DFT results

Within transition-state theory on HSE06-D3(BJ)//r²SCAN+rVV10, the reaction O-[C4H12NSi]* + MoCl5 → O-MoCl4* + [C4H12NSi]Cl at a full inhibitor layer of bis(dimethylamino)dimethylsilane (bound by SiMe2(NMe2)2 + H* → SiC4H12N* + C2H7N; 2.1 per nm²) on amorphous SiO2 with 4.1 OH per nm² (1.45 nm² cell, gas at 10 Pa) (remark: not checked against measurements; one patch of a glass that a learned potential made; the slab has a lower form; with estimated vibrations) is found to have a log10 of the rate constant from the adsorbed state in s⁻¹ at 400 °C of -7.1.
Within transition-state theory on ωB97M-V//r²SCAN+rVV10, the reaction [CHO2]* + Hf(NMe2)4 → NMe2* + [CHO2]Hf(NMe2)3 (Hf(NMe2)4 = tetrakis(dimethylamido)hafnium) at a full inhibitor layer of HCOOH (bound by HCOOH + NH2* → CHO2* + NH3; 4.3 per nm²) on amorphous Si3N4 with surface densities of 4.3 NH2 and 4.3 NH per nm² (1.16 nm² supercell, gas pressure 10 Pa) (remark: not checked against measurements; an unconfirmed saddle; its edge-sharing tetrahedra may be unusually reactive; one patch of a glass that a learned potential made; other bonds change too; the slab has a lower form; with estimated vibrations) is found to have a log10 of the rate constant from the adsorbed state in s⁻¹ at 250 °C of 4.1.